With optB88-vdW//rev-vdW-DF2, we obtain for SiF2CH3/Ru(0001) (remark: the same calculation in rev-vdW-DF2 missed its lab check) a formation energy (against CH4(g), SiH4(g), HF(g) and H2(g)) of -3.63 eV. Calculations on an O atom (neighbours Ga at 1.87 Å (which has 4 O), Ga at 1.91 Å (5 O), In at 2.14 Å (4 O); 3.65 Å from the defect) at an O vacancy (charge 0; the missing O was bonded to 2 In and 2 Zn; nearest metals In at 2.1 Å, In at 2.1 Å, Zn at 2.5 Å, Zn at 2.6 Å and Ga at 3.7 Å) in a-InGaZnO4 at a low density of 5.24 g/cm³ with LAK on r2SCAN geometries (remark: such values missed their lab check; a learned potential made the glass; includes a lasting rearrangement of the glass) yield a quadrupole coupling C_Q of ¹⁷O of 3.83 MHz and a field-gradient asymmetry η of 0.53. Calculations on a C-for-O substitution in hexagonal La2O3 (charge -2, on the O site with 6 La at 2.73 Å, atom: C with 6 La at 2.67 to 2.69 Å and 6 O at 3.24 to 3.25 Å, part of the defect) with DFT-r2SCAN yield a Bader charge of C (ground state) of -2.02 e. Calculations on an In atom (bonded to 6 O at 2.08 to 2.40 Å) in amorphous In-Ga-Zn-O (In:Ga:Zn = 2:3:1) (quenched sample no. 1, free of defects) with r2SCAN with semicore states (remark: such values missed their lab check, which had only other elements; a learned potential made the glass) yield a quadrupole coupling C_Q of ¹¹⁵In of 357 MHz.